Computed values

Calculations on the reaction Ge2H6(g) → GeH3* + GeH3* (dissociative adsorption; GeH3 goes to the Ge atom and GeH3 to the Si atom) at the two atoms of one dimer (bare Ge and bare Si) on otherwise H-covered Ge(001)-2×1 (2.56 nm² cell) with rev-vdW-DF2//r2SCAN+rVV10 (remark: not checked against measurements; other bonds change too; the product isn't quite the equation's) yield a reaction energy (from the separated reactants to the product) of -0.86 eV.
Calculations on decomposition of adsorbed CH2NC to adsorbed CH2 and adsorbed CN on Ni/Si-terminated NiSi(111) with r2SCAN+rVV10//rev-vdW-DF2 (remark: not checked against measurements) yield a reaction energy (each species adsorbed separately) of -0.13 eV.
Calculations on the surface step CH2C(O)O* + O* → CHC(O)O* + OH* on the (211) face of rhodium with optB88-vdW//rev-vdW-DF2 (remark: not checked against measurements) yield a reaction energy (each species adsorbed separately) of 0.02 eV.
With RPBE//rev-vdW-DF2, we obtain for H loss from Ta(NH2)F5* to give Ta(NH)F5* and H* on the N-terminated (10-11) facet of epsilon-TaN (remark: this method puts whole depositions too far uphill; a bond is so stretched that an adsorbate may be little more than its pieces) a reaction energy (each species adsorbed separately) of -1.29 eV.
Calculations on HBr* → Br* + H* on Al-terminated Al3Ta(110) with r2SCAN+rVV10//rev-vdW-DF2 (remark: not checked against measurements) yield a reaction energy (each species adsorbed separately) of -1.42 eV.
With HSE06-D3(BJ)//r2SCAN+rVV10, we obtain for the etch step (*Ge)2(*GeCl)GeCl + H(g) → (*Ge)2GeHCl + *GeCl• (H• breaking the Ge-Ge dimer bond) on (2×1)-reconstructed Ge(100) carrying one Cl on every dimer atom (surface area of 1.28 nm² per cell) (remark: not checked against measurements) a reaction energy (from the separated reactants to the product) of -1.36 eV.
With HSE06-D3(BJ)//r2SCAN+rVV10, we obtain for the reaction SiMe2(NMe2)2 → SiMe2(NMe2)* + NMe2* (SiMe2(NMe2)2 = bis(dimethylamino)dimethylsilane) on Mo native oxide, modeled as a-MoO3 with 4.1 OH/nm² (A = 1.46 nm² per cell) (remark: not checked against measurements; one patch of a glass that a learned potential made) a reaction energy (from the separated reactants to the adsorbed products) of -1.56 eV.
With RPBE//rev-vdW-DF2, we obtain for the reaction Ti(CH3CH(CH2)CH3)Br3* + H* → TiBr3* + CH3CH(CH3)CH3* on Al-terminated γ-TiAl(110) (remark: this method puts whole depositions too far uphill; may include the slab's own magnetism) a reaction energy (each species adsorbed separately) of -0.62 eV.
Calculations on the dissociation of adsorbed MoBr2 into adsorbed MoBr and Br on Mo(110) with RPBE//rev-vdW-DF2 (remark: this method puts whole depositions too far uphill) yield a reaction energy (each species adsorbed separately) of -0.02 eV.
With r2SCAN+rVV10//rev-vdW-DF2, we obtain for the reaction AlBrI* → AlBr* + I* on Al-terminated Al3Ti(110) (remark: this method puts whole depositions too far uphill) a reaction energy (each species adsorbed separately) of 0.27 eV.
Calculations on the surface reaction SiCH₃* → CH₃* + Si* on the Ni-terminated δ-Ni₂Si(100) surface (axes b < a < c) with optB88-vdW//rev-vdW-DF2 (remark: not checked against measurements; the surface itself rearranges) yield a reaction energy (each species adsorbed separately) of 0.40 eV.
With rev-vdW-DF2//r2SCAN+rVV10, we obtain for the reaction O-H* + MoO2(acac)2 → O-MoO(OH)(acac)2* (MoO2(acac)2 = bis(acetylacetonato)dioxomolybdenum) on a-TiO2 (4.1 OH/nm²) (A = 1.46 nm² per cell) (remark: not checked against measurements; one patch of a glass that a learned potential made) a reaction energy (from the separated reactants to the adsorbed products) of -0.96 eV.